compound  case  functional  remark  result
clean W(110) surface  W atom (in F4W; bonded to 4 F, and to W of the surface) of the adsorbed product of the step WF5* → WF4* + F* (earlier: WF6 dissociates at its bond to F), 0.88 nm⁻² coverage  PBEsol ΔSCF on r2SCAN+rVV10 geometries  its lab check passed, but had no case like this; the product may have lower forms; less sure for a transition metal in a compound  W 4f7/2 core-level binding energy relative to EF (calibrated against one experimental peak) 32.80 eV; W 4f7/2 chemical shift referenced to the substrate's own W 4f7/2 line 1.41 eV
clean Rh(111) surface  W atom (in Cl3W; bonded to 3 Cl, and to 4 Rh of the surface) of the adsorbed product of the step WCl4* → WCl3* + Cl* (earlier: WCl5 dissociates at its bond to Cl), 1.01 nm⁻² coverage  r2SCAN ΔSCF on r2SCAN+rVV10 geometries  its lab check passed, but had no case like this; its calibration, in a metal, may not carry over; the product may have lower forms; less sure for a transition metal in a compound  W 4f7/2 core-level binding energy relative to EF (calibrated against one experimental peak) 32.41 eV
bare (1̄11) surface of monoclinic ZrO₂  W atom (bonded to 6 F, and to O of the surface) of intact adsorbed WF6, 0.75 nm⁻² coverage  r2SCAN ΔSCF on r2SCAN+rVV10 geometries  its lab check passed, but had no case like this; its calibration, in a metal, may not carry over; at best metastable, as a reacted form is lower; less sure, as electrons probably drifted into a level that the hole pulls down; functionals disagree widely; less sure for a transition metal in a compound  W 4f7/2 BE (vs. E_vac of the adsorbate-free surface, one-point calibration to experiment) 42.68 eV
(101) face of alpha-cristobalite SiO₂ carrying 4.9 hydroxyls per square nanometre as single silanols  W atom (in F4W; bonded to 4 F, and to 2 O of the surface) of the adsorbed product of the step O-H* + O-WF5* → (O)2WF4* + HF (earlier: WF6 binds at O-H and loses F as HF), 0.61 nm⁻² coverage  PBEsol ΔSCF on r2SCAN+rVV10 geometries  its lab check passed, but had no case like this; its calibration, in a metal, may not carry over; the product may have lower forms; less sure, as electrons probably drifted into a level that the hole pulls down; functionals disagree widely; less sure for a transition metal in a compound  W 4f7/2 BE (vs. E_vac of the adsorbate-free surface, one-point calibration to experiment) 42.90 eV
bare GaAs(110)  W atom (bonded to 6 F, and to As of the surface) of intact adsorbed WF6, coverage 0.74 per nm²  r2SCAN ΔSCF on r2SCAN+rVV10 geometries  its lab check passed, but had no case like this; its calibration, in a metal, may not carry over; less sure, as electrons probably drifted into a level that the hole pulls down; less sure for a transition metal in a compound  W 4f7/2 BE (vs. E_vac of the adsorbate-free surface, one-point calibration to experiment) 41.08 eV
amorphous Al2O3 between W(110) electrodes with 6.2 more O per nm²  W atom (bonded to 2 O at 2.10 to 2.17 Å and 7 W at 2.64 to 3.19 Å; bonded to the added O; in the electrode's outer plane) at interstitial O (1.4 Å outside the electrode's outer plane) in a stack  r2SCAN ΔSCF  atoms' shifts narrowly missed their lab check; one small model of the interface; the stack has a lower, rebuilt form  Fermi-level-referenced W 4f7/2 binding energy (calibrated with one measured line) 31.28 eV; W 4f binding energy shift with respect to the average peak position within the electrode without the defect 0.16 eV
orthorhombic Hf₀.₅Zr₀.₅O₂ film between (001)-oriented tungsten electrodes  W atom (bonded to 1 H at 1.79 Å, 1 O at 2.27 Å and 7 W at 2.64 to 3.28 Å; bonded to the added H; in the electrode's outer plane that the polarization points towards) at interstitial H (1.4 Å outside the electrode's outer plane that the polarization points towards) in a stack  r2SCAN ΔSCF  atoms' shifts narrowly missed their lab check; one small model of the interface  Fermi-level-referenced W 4f7/2 binding energy (calibrated with one measured line) 30.79 eV; W 4f binding energy shift with respect to the average peak position within the electrode without the defect -0.17 eV
clean Al(111) surface  W atom (in F5W; bonded to 5 F, and to Al of the surface) of the adsorbed product of the step WF6 → WF5* + F*, 0.91 nm⁻² coverage  RPBE ΔSCF on r2SCAN+rVV10 geometries  its lab check passed, but had no case like this; its calibration, in a metal, may not carry over; the product may have lower forms; less sure for a transition metal in a compound  W 4f7/2 core-level binding energy relative to EF (calibrated against one experimental peak) 32.75 eV